1. Mg3YZn3 [P63/m], (0001) surface, 4.5 Å film: r²SCAN+D3(BJ)-ATM surface energy 1.06 J/m2
2. ordered In0.5Ga0.5S(001) [C2/c, no. 15], t_film = 11.9 Å: DFT-LDA (remark: doubtful: it includes the strain energy of another functional's geometry) surface energy 0.55 J/m2
3. MgPbSnSe3(11-20) [P3m1, no. 156], t_film = 4.1 Å: WC (remark: doubtful: it includes the strain energy of another functional's geometry) surface energy 0.24 J/m2
4. Bi3Te2Se2(110) [C2/m, no. 12], t_film = 8.3 Å: HSE06 hybrid DFT (remark: doubtful: it includes the strain energy of another functional's geometry) surface energy 0.21 J/m2
5. MgTlO6I(11-20) [P312, no. 149], t_film = 10.4 Å: SevenNet-0 (machine-learned potential) surface energy 0.90 J/m2
6. Ti2NiAu(110) [P4mm, no. 99], t_film = 4.5 Å: HSE06 hybrid DFT (remark: doubtful: it includes the strain energy of another functional's geometry) surface energy 1.67 J/m2
7. Ti2PtSi2(100) [P4/mbm, no. 127], t_film = 12.4 Å: WC (remark: doubtful: it includes the strain energy of another functional's geometry) surface energy 2.30 J/m2
8. YScPt2(110) [Fm-3m, no. 225], t_film = 4.8 Å: optB88-vdW (remark: doubtful: it includes the strain energy of another functional's geometry) surface energy 1.19 J/m2
9. BiInSe3(100) [Pnma, no. 62], t_film = 9.8 Å: GAM (remark: doubtful: it includes the strain energy of another functional's geometry) surface energy 0.10 J/m2
10. Hf2O(001) [Pnnm, no. 58], t_film = 7.9 Å: SevenNet-l3i5 (machine-learned potential) surface energy 0.74 J/m2
11. LaZr2Ga2 [I4/mmm], (100) surface, 4.3 Å film: MACE-MPA-0 (machine-learned potential) surface energy 1.17 J/m2
12. BaAu3Ge(100) [I4mm, no. 107], t_film = 4.7 Å: HSE06 hybrid DFT (remark: doubtful: it includes the strain energy of another functional's geometry) surface energy 0.63 J/m2
13. Cu5Al(10-10) [P-62m, no. 189], t_film = 11.5 Å: EAM (force field) surface energy 1.53 J/m2
14. YTi2Al4 [I4/mmm], (100) surface, 10.3 Å film: DFT (PBEsol) surface energy 1.85 J/m2
15. LiZrRhPb(110) [F-43m, no. 216], t_film = 9.2 Å: r2SCAN meta-GGA surface energy 1.44 J/m2
16. alpha-LiNbWO6(100), t_film = 9.4 Å: optPBE-vdW (remark: doubtful: it includes the strain energy of another functional's geometry) surface energy 0.91 J/m2
17. PdAu3Cu2In3 [P-62m], (10-10) surface, 19.8 Å film: HSE06 hybrid DFT (remark: doubtful: it includes the strain energy of another functional's geometry) surface energy 1.00 J/m2
18. Y6AsSb5(010) [C2/m, no. 12], t_film = 6.4 Å: MACE-MPA-0 (machine-learned potential) surface energy 1.03 J/m2
19. Nb2Mo3(10-11) [R-3m, no. 166], t_film = 11.2 Å: MACE-MPA-0 (machine-learned potential) surface energy 2.97 J/m2
20. MgBeSn2As4(100) [I-4, no. 82], t_film = 14.4 Å: DFT (PBEsol) surface energy 0.77 J/m2
21. Zn2ZrF8(100) [C2/m, no. 12], t_film = 9.4 Å: HSE06 hybrid DFT surface energy 0.31 J/m2
22. perovskite NaOsO3(100), t_film = 10.7 Å: r2SCAN meta-GGA surface energy 1.24 J/m2
23. RbPO3(100) [P21/c, no. 14], t_film = 11.9 Å: r2SCAN meta-GGA surface energy 0.29 J/m2
24. ordered Ta0.25Nb0.75O2(001) [Immm, no. 71], t_film = 3.5 Å: optPBE-vdW (remark: doubtful: it includes the strain energy of another functional's geometry) surface energy 1.38 J/m2